First-principles data

| Compound | Symmetry | System | Theory | Result | experimental value |
|---|---|---|---|---|---|
| Sc3Hf | Pmmn | - | DFT (LDA) | electronic density of states near the Fermi level (within about 0.4 eV) 1.545 states/eV per atom | - |
| Sc6Al2CO | Fm-3m | - | DFT (PBEsol) | electronic density of states near the Fermi level (within about 0.4 eV) 0.446 states/eV per atom | - |
| ordered Ta0.5Nb0.5 | R-3m | - | DFT (LDA) | electronic density of states near the Fermi level (within about 0.4 eV) 0.903 states/eV per atom; enthalpy of mixing ΔH_mix with respect to pure Fd-3m niobium and Fd-3m tantalum -8.867 meV atom⁻¹ | - |
| HfFeP | Pnma | S replacing P (S_P), 1 in 8 | TM | electronic density of states near the Fermi level (within about 0.4 eV) 0.641 states/eV per atom | - |
| Y3Ag2Si4 | C2/m | - | HSE12 | electronic density of states near the Fermi level (within about 0.4 eV) 0.260 states/eV per atom | - |
| AgInSeTe | R3m | - | vdW-DF-cx | electronic density of states near the Fermi level (within about 0.4 eV) 0.285 states/eV per atom | - |
| LaPdSi | P63/mmc | Al replacing Si (Al_Si), 1 in 8 | hybrid DFT (HSE06) | electronic density of states near the Fermi level (within about 0.4 eV) 0.552 states/eV per atom | - |
| Hf3Zr3IrSb2 | P31m | - | r2SCAN+SOC | electronic density of states near the Fermi level (within about 0.4 eV) 0.675 states/eV per atom | - |
| MgLa4Co | F-43m | Ni replacing Co (Ni_Co), 1 in 4 | OFR2 | electronic density of states near the Fermi level (within about 0.4 eV) 1.171 states/eV per atom | - |
| TiNbMo2 | P4/mmm | Fe substituting for Mo, 1 in 16 | r2SCAN-L | electronic density of states near the Fermi level (within about 0.4 eV) 1.139 states/eV per atom | - |
| GaAl3N2As2 | Pm | neutral N vacancy (next to 4 Al), 32-atom cell | DFT (r2SCAN) | electronic density of states near the Fermi level (within about 0.4 eV) 0.102 states/eV per atom | - |
| magnetite (ferrosoferric oxide) | Fd-3m | - | LAK | electronic density of states near the Fermi level (within about 0.4 eV) 0.483 states/eV per atom; near-EF spin polarization -100 %; largest local magnetic moment (spin contribution) 4.056 μ_B | ordered moment = 4 μB (powder, for Fe, 298 K, A (tetrahedral) site, room temperature uncertain) |
| Au5BiS4 | P-1 | P replacing S (P_S) (2-fold site), 1 in 12 | DFT (PBEsol) | electronic density of states near the Fermi level (within about 0.4 eV) 0.232 states/eV per atom | - |
| Ca2RuNiGe2 | P-4m2 | - | r2SCAN+rVV10 | electronic density of states near the Fermi level (within about 0.4 eV) 0.586 states/eV per atom | - |
| Fe7Co | Fm-3m | - | AM05 | electronic density of states near the Fermi level (within about 0.4 eV) 1.714 states/eV per atom; largest local magnetic moment (spin contribution) 0.000 μ_B | - |
| TaPd | P4/nmm | Sc replacing Ta (Sc_Ta), 1 in 16 | HISS | electronic density of states near the Fermi level (within about 0.4 eV) 0.329 states/eV per atom | - |
| MnFeSi4 | P4/mmm | - | DFT (r2SCAN) | electronic density of states near the Fermi level (within about 0.4 eV) 0.369 states/eV per atom; near-EF spin polarization -14.47 %; largest local magnetic moment (spin contribution) 0.771 μ_B | - |
| ordered Sn0.5Ge0.125Si0.375 | P1 | neutral Sn vacancy (V_Sn) (next to 2 Si and 2 Sn), 32-atom cell | hybrid DFT (HSE06) | electronic density of states near the Fermi level (within about 0.4 eV) 0.141 states/eV per atom | - |
| BaPd2Sb2 | P4/nmm | - | mBEEF | electronic density of states near the Fermi level (within about 0.4 eV) 0.503 states/eV per atom | - |
| MgY2Pd3Al4 | P-4m2 | Cu substituting for Pd (8-fold site), 1 in 12 | MS-PBEl | electronic density of states near the Fermi level (within about 0.4 eV) 0.565 states/eV per atom | - |
| W3VS5Se3 | Pm | - | r2SCAN+rVV10 | electronic density of states near the Fermi level (within about 0.4 eV) 0.265 states/eV per atom | - |
| Co2FeAl | Fm-3m | Pb replacing Co (Pb_Co), 1 in 16 | MGGAC | electronic density of states near the Fermi level (within about 0.4 eV) 0.261 states/eV per atom; near-EF spin polarization 16.70 %; largest local magnetic moment (spin contribution) 3.071 μ_B | - |
| NbPt3 | I4/mmm | - | HSEsol | electronic density of states near the Fermi level (within about 0.4 eV) 0.370 states/eV per atom | - |
| RhSn2 | I4/mcm | Ni replacing Sn (Ni_Sn), 1 in 16 | DFT (PBEsol) | electronic density of states near the Fermi level (within about 0.4 eV) 0.483 states/eV per atom | - |